First-principles data

trigonal GeS2Sc3 (11-20) surface (space group P-3m1), 5.6 Å thick layer; DFT-LDA; workfunction 3.85 eV
rhombohedral Al2Mo3Ti3 (10-10) surface (space group R32), 6.1 Å thick layer; EAM (force field); surface energy 1.42 J/m^2
monoclinic BaIn8Pt4Sr3 (space group Cm); DFT (PBEsol); electronic DOS in a window of about ±0.4 eV centered on the Fermi energy 0.422 states/eV per atom; energy of mixing ΔE_mix (reference states: BaPtIn2 and SrPtIn2, both in space group Cmcm) 3.457 meV atom⁻¹
Rb2TeBr2Cl2I2 (space group C2/m); r2SCAN meta-GGA; density ρ 3.849 g/cm3; average nearest-neighbor distance ⟨dNN⟩ 2.875 Å; lattice parameter a 10.63 Å; cell length b 11.29 Å; unit-cell edge length c 7.685 Å; cell angle beta (conventional cell) 132.9 °